Computed values

Pd2Au2AgCu2 [C2/m], (001) surface, 17.7 Å film
functional: DFT (r2SCAN)
surface energy σ: 1.44 J m⁻²

In$_2$HfSiO$_7$ [Cm, no. 8], Pb on the In site, 1 in 6
functional: DFT (PBEsol)
ΔE$_{sub}$: 2.06 eV

La$_4$AuBr$_5$ [C2/m, no. 12]
functional: DFT (PBEsol)
V/N: 32.7 Å^3/atom

NiAu$_2$Ga$_2$ [P3m1, no. 156]
functional: DFT (PBEsol)
V/N: 16.3 Å^3/atom

Sc3Pd2Ni [P4/mmm], neutral O interstitial, 24-atom cell, from the pure elements
functional: hybrid DFT (HSE06)
remark: doubtful: it includes the strain energy of another functional's geometry
defect formation enthalpy ΔH$_f$: -2.95 eV

Mg3PdGa2Al3 [P31m], neutral Al vacancy, 27-atom cell
functional: DFT (r2SCAN)
mean density of states in a window of roughly ±0.4 eV centred on E$_F$: 0.354 states/eV per atom

Ta$_4$C$_5$ [I4/m, no. 87]
functional: DFT (r2SCAN)
mean density of states in a window of roughly ±0.4 eV centred on E$_F$: 0.324 states/eV per atom

Cu$_2$Ti$_3$O$_8$ [C2/m, no. 12], neutral Li interstitial, 26-atom cell, from the pure elements
functional: DFT (r2SCAN)
remark: not the ground state
defect formation enthalpy ΔH$_f$: -2.93 eV